We ran r2SCAN meta-GGA on Fe5Rh4Ir in P4/mmm and found that its density of states at the Fermi level with spin-orbit coupling is 0.80 per eV per atom and its cohesive energy with SOC is 5.26 eV atom⁻¹.
We ran r2SCAN meta-GGA on AcNiGa2 in Cmmm and found that its density of states at the Fermi level with spin-orbit coupling is 0.65 per eV per atom.
When Pd5Au2Sn in I4/mmm is calculated with r2SCAN meta-GGA, the density of states at the Fermi level with spin-orbit coupling is 0.19 per eV per atom.
We ran r2SCAN meta-GGA on Ta6MoPd in I4/mmm and found that its density of states at the Fermi level with spin-orbit coupling is 0.50 per eV per atom.
When Cu8Au4Ga in Pmm2 is calculated with r2SCAN meta-GGA, the density of states at the Fermi level with spin-orbit coupling is 0.26 per eV per atom.
When Tl2FeSbO6 in P1 is calculated with r2SCAN+U, the density of states at the Fermi level with spin-orbit coupling is 0.19 per eV per atom.
When La5Te4S in I4/mmm is calculated with r2SCAN+rVV10, the density of states at the Fermi level with spin-orbit coupling is 0.59 per eV per atom.
We ran r2SCAN meta-GGA on TaPd12Cu6 in R-3 and found that its density of states at the Fermi level with spin-orbit coupling is 0.36 per eV per atom.
We ran r2SCAN meta-GGA on HfRhPdZn in F-43m and found that its density of states at the Fermi level with spin-orbit coupling is 0.58 per eV per atom.
When Tb2Pt9Ge3 in C2/c is calculated with r2SCAN meta-GGA, the density of states at the Fermi level with spin-orbit coupling is 0.36 per eV per atom.
We ran r2SCAN meta-GGA on HfSb in P6_3/mmc and found that its density of states at the Fermi level with spin-orbit coupling is 0.50 per eV per atom.
We ran r2SCAN meta-GGA on HfZrFeGe2 in C2/m and found that its density of states at the Fermi level with spin-orbit coupling is 0.41 per eV per atom.
When Tl3Cu2Br4Cl2 in I4/mmm is calculated with r2SCAN+rVV10, the density of states at the Fermi level with spin-orbit coupling is 0.16 per eV per atom.
We ran r2SCAN+rVV10 on Cs2Hg2SnCl4 in I4/mmm and found that its density of states at the Fermi level with spin-orbit coupling is 0.07 per eV per atom.
When Yb3H8 in P-31m is calculated with r2SCAN meta-GGA, the density of states at the Fermi level with spin-orbit coupling is 1.06 per eV per atom.
When Y2IrB10 in Pbam is calculated with r2SCAN meta-GGA, the density of states at the Fermi level with spin-orbit coupling is 0.15 per eV per atom and the cohesive energy with SOC is 6.48 eV atom⁻¹.
We ran r2SCAN+rVV10 on BaAu2Bi2 in I4/mmm and found that its density of states at the Fermi level with spin-orbit coupling is 0.43 per eV per atom.
We ran r2SCAN+U on Fe3Sb(PO4)6 in R3 and found that its density of states at the Fermi level with spin-orbit coupling is 0.22 per eV per atom.
We ran r2SCAN+rVV10 on Na2SrAg2Sb2 in R-3m and found that its density of states at the Fermi level with spin-orbit coupling is 0.008 per eV per atom.
We ran r2SCAN meta-GGA on Ba2BiTeO6 in Fm-3m and found that its density of states at the Fermi level with spin-orbit coupling is 0.20 per eV per atom.
When Sc2NiPt2Cu in Ibam is calculated with r2SCAN meta-GGA, the density of states at the Fermi level with spin-orbit coupling is 0.45 per eV per atom and the cohesive energy with SOC is 5.27 eV atom⁻¹.
When Ta2Nb3W in Cmmm is calculated with r2SCAN meta-GGA, the density of states at the Fermi level with spin-orbit coupling is 1.20 per eV per atom and the cohesive energy with SOC is 6.95 eV atom⁻¹.
When V2RuIr in Amm2 is calculated with r2SCAN meta-GGA, the density of states at the Fermi level with spin-orbit coupling is 0.59 per eV per atom and the cohesive energy with SOC is 5.89 eV atom⁻¹.
When FePt9Sn2 in P4/mmm is calculated with r2SCAN meta-GGA, the density of states at the Fermi level with spin-orbit coupling is 0.41 per eV per atom.
We ran r2SCAN meta-GGA on Zr2Ni3Sn2 in R3m and found that its density of states at the Fermi level with spin-orbit coupling is 0.42 per eV per atom.
When Sr2Ni3Sn5 in Ibam is calculated with r2SCAN meta-GGA, the density of states at the Fermi level with spin-orbit coupling is 0.43 per eV per atom.
When LiNp2VO8 in Cmmm is calculated with r2SCAN meta-GGA, the density of states at the Fermi level with spin-orbit coupling is 0.16 per eV per atom.
We ran r2SCAN meta-GGA on Ra3Np2N6 in I4/mmm and found that its density of states at the Fermi level with spin-orbit coupling is 0.48 per eV per atom.
When Ba2Ir12Si7 in P-6 is calculated with r2SCAN meta-GGA, the density of states at the Fermi level with spin-orbit coupling is 0.45 per eV per atom.
We ran r2SCAN meta-GGA on MnCoPt3 in Cmcm and found that its density of states at the Fermi level with spin-orbit coupling is 0.56 per eV per atom and its cohesive energy with SOC is 5.03 eV atom⁻¹.
We ran r2SCAN meta-GGA on NiIr5Zn6 in Cmmm and found that its density of states at the Fermi level with spin-orbit coupling is 0.55 per eV per atom and its cohesive energy with SOC is 3.96 eV atom⁻¹.
When BaFeAm2S5 in I4/mcm is calculated with r2SCAN meta-GGA, the density of states at the Fermi level with spin-orbit coupling is 0.91 per eV per atom.